Al3YN4 [Cm, No. 8], Co on the Al site (Co_Al), ordered alloy, Wyckoff position 2a, coordinated by 4 N at an average distance of 1.96 Å by HSE06 (remark: less sure for a partly filled d or f shell; a charge may not be stable; the host's gap may be too narrow; this method missed its lab check) → transition level above valence band (+2/+1) 0.25 eV, transition level below conduction band (+2/+1) 3.49 eV, transition level above valence band (+1/0) 0.29 eV, transition level below conduction band (+1/0) 3.45 eV, transition level above valence band (-1/-3) 3.74 eV, transition level below conduction band (-1/-3) 0.00 eV
InRh2La2 [P4/mbm, No. 127], r2SCAN-relaxed structure by HSE06 + Boltzmann transport with a constant mean free path (remark: the same calculation in r2SCAN missed its lab check) → ordinary weak-field Hall coefficient at 295 K (negative if electron-like) (field along a) -2.00 ×10⁻¹⁰ m³/C, ordinary weak-field Hall coefficient at 295 K (negative if electron-like) (field along c) -4.55 ×10⁻¹⁰ m³/C, ordinary weak-field Hall coefficient at 295 K (negative if electron-like) (averaged over directions) -2.85 ×10⁻¹⁰ m³/C
wurtzite GaN with 25% Gd on the cation sublattice, cell relaxed to zero stress, single Ga36Gd12N48 SQS, lowest-energy polarization inversion path found with no imposed uniformity, 48 f.u. by LDA (remark: not checked against measurements) → switching barrier 89.9 meV per formula unit
the aqueous oxidation of the Si-Ge bond of SiH2(OH)-Ge(SiH3)3 (a cluster model of SiGe) by HO2⁻, 3 further explicit waters, etchant at 1 mol/L, multistep oxidation by PBE0-D3(BJ)/SMD//B3LYP-D4 (remark: this method missed its lab check; ωB97M-V's barriers for Ge and SiGe are far above those from measured etch rates) → Gibbs energy barrier at 25 °C (largest rise from the reactants or any minimum reached first) 41.3 kJ/mol, log10 of the Eyring rate per bond in s⁻¹ (25 °C, 1 mol/L of etchant) 5.6
a-Si3N4 with 4.3 NH2/nm² and 4.3 NH/nm², bis(ethylcyclopentadienyl)ruthenium adsorbed on a full inhibitor layer of butanal (bound by butanal → C4H8O*; 0.9 per nm²), surface cell area 1.16 nm² by transition-state theory on r²SCAN+rVV10 (remark: not checked against measurements; one patch of a glass that a learned potential made; the slab has a lower form; with estimated vibrations) → Arrhenius activation energy of molecular desorption (250 °C) 0.96 eV, log10 of the prefactor of molecular desorption in s⁻¹ (250 °C) 18.2, log10 of the rate constant of molecular desorption in s⁻¹ (150 °C) 6.8, log10 of the rate constant of molecular desorption in s⁻¹ (250 °C) 9.0, log10 of the rate constant of molecular desorption in s⁻¹ (350 °C) 10.5
α-cristobalite SiO2(101) slab terminated with F at an areal density of 4.9 nm⁻², etch step (*O)2SiF2 + HCl(g) → (*O)SiClF2 + *OH (HCl breaking the Si-O back bond; once the site has reacted with 1 HF), cell area 1.63 nm² by HSE06-D3(BJ)//r²SCAN+rVV10 (remark: r2SCAN+rVV10 missed its lab check on barriers) → activation barrier (from the adsorbed state) 1.47 eV, transition-state energy (relative to the separated reactants) 1.27 eV, reverse barrier 0.89 eV, overall barrier (largest rise from any state to a later one) 1.47 eV
hydrogen-covered 4H-SiC(11-20), reaction SiH2(g) + H* → SiH3* (insertion in a surface bond) at a surface Si atom, 1.07 nm² supercell by ωB97M-V//r²SCAN+rVV10 (remark: not checked against measurements; a structure isn't fully relaxed) → transition-state energy (relative to the separated reactants) -0.68 eV
the reaction AlF* + H* → Al* + HF* on Rh(211) by harmonic transition-state theory on RPBE//rev-vdW-DF2 → log10 of the forward rate constant in s⁻¹ (200 °C, per site at unit coverages) -7.2, log10 of the forward rate constant in s⁻¹ (300 °C, per site at unit coverages) -3.6, log10 of the forward rate constant in s⁻¹ (400 °C, per site at unit coverages) -1.0, log10 of the backward rate constant in s⁻¹ (300 °C, per site at unit coverages) 12.7
AlMe3 adsorbed on Ru(0001), with a full layer of H in fcc hollows, molecular adsorption, coverage 0.99 nm⁻² by r²SCAN+rVV10 → deformation energy of the surface 0.01 eV, deformation energy of the adsorbate 0.07 eV, interaction energy of the deformed adsorbate and surface -0.69 eV, nonlocal dispersion term of the adsorption energy -0.42 eV
gaseous AlEt3⁻, doublet, anion of: triethylaluminium by ωB97X-D3(BJ) (remark: the ion is at best metastable) → Al-C distance (center to ligand) 2.019 Å, C-Al-C angle 110 degrees
alpha-Al2O3 [R-3c], Fe on Al's site, net spin 2 μB at charge +1 and 3 μB at charge 0, in a metastable form at charge 0 by r2SCAN (remark: a lower electronic state was found; such values missed their lab check) → relaxation energy (charge +1, from the geometry of charge 0) 1.15 eV, Huang Rhys factor (charge +1, from the geometry of charge 0) 15, effective phonon energy (charge +1, along the +1/0 configuration coordinate) 66 meV, relaxation energy (charge 0, from the geometry of charge +1) 1.27 eV, Huang Rhys factor (charge 0, from the geometry of charge +1) 17, effective phonon energy (charge 0, along the +1/0 configuration coordinate) 67 meV
gaseous Al(NEt2), name: (diethylamido)aluminium by CCSD(T)//ωB97X-D3(BJ) (remark: not checked against measurements) → adiabatic ionization energy 7.69 eV